{"compound": "the reaction N2H4* → 2 NH2* on Ru(0001) precovered with 5.9 Cl per nm²", "system": "1.02 nm² cell", "method": "optB88-vdW//rev-vdW-DF2", "remark": "the same calculation in rev-vdW-DF2 missed its lab check on clean surfaces' barriers", "forward barrier Ea,fwd, referenced to the adsorbed reactant [eV]": 0.46, "transition-state energy relative to the separately adsorbed products [eV]": 1.58, "TS energy shift, covered minus clean surface, gas-referenced [eV]": -0.03}
{"compound": "Rh(hfac)(ads) → Rh(CF3C(O)CC(CF3)O)(ads) + H(ads) on Rh(100)", "system": "hfac: hexafluoroacetylacetonate", "method": "optB88-vdW//rev-vdW-DF2", "remark": "the same calculation in rev-vdW-DF2 missed its lab check; a bond is so stretched that an adsorbate may be little more than its pieces; the barrier may be far too high, as the path may not begin at the reactant's lowest pose", "forward barrier Ea,fwd, referenced to the adsorbed reactant [eV]": 0.93}
{"compound": "the reaction Ir(acac)(CO)2* → Ir(CO)2* + acac* on Ir(211) precovered with 7.7 NH per nm²", "system": "1.82 nm² cell, acac: acetylacetonate", "method": "RPBE//rev-vdW-DF2", "remark": "it may split as it lands; the reactant is unbound in this method, so this means little", "forward barrier Ea,fwd, referenced to the adsorbed reactant [eV]": 0.17}